Simulation summary

Ni12Zn9Sn2Ge in P-3m1 was studied in r2SCAN, where its enthalpy of formation equals -0.2 eV per atom. hexagonal tricopper arsenide (Cu3As) in P63/mmc was studied in r2SCAN+rVV10, where its enthalpy of formation equals 0.0 eV per atom. Experiment gives Cu3As (phase not stated) a formation enthalpy of -2.8 kcal/mol (298 K).